DFT results

In3Pb4 (space group R-3m) / linear response in PBEsol / electron-phonon coupling λ 1.02
cubic MgZr2Re (space group Fm-3m) / linear response in PBEsol / electron-phonon coupling λ 0.36
Ta2RuH (space group I4/mcm) / linear response in PBEsol / electron-phonon coupling λ 1.04
cubic Ca2TlGa (space group Fm-3m) / linear response in PBEsol / electron-phonon coupling λ 0.52
rhombohedral Sc2Zr2MoTc7 (space group R3m) / linear response in PBEsol / electron-phonon coupling λ 1.10
NaCl-type thorium monophosphide / linear response in PBEsol / electron-phonon coupling λ 0.31
cubic BaRhH8 (space group Fm-3m) / linear response in r²SCAN / electron-phonon coupling λ 1.45
orthorhombic LiRh3 (space group Imm2) / linear response in PBEsol / electron-phonon coupling λ 0.39
Ti4RhC3 (space group R-3m) / linear response in PBEsol / electron-phonon coupling λ 0.18
La3AcTe2 (space group I4mm) / linear response in PBEsol / electron-phonon coupling λ 0.75
cubic La3AlO (space group Pm-3m) / linear response in PBEsol / electron-phonon coupling λ 0.30
hexagonal Re3Pd (space group P63/mmc) / linear response in r²SCAN / electron-phonon coupling λ 0.27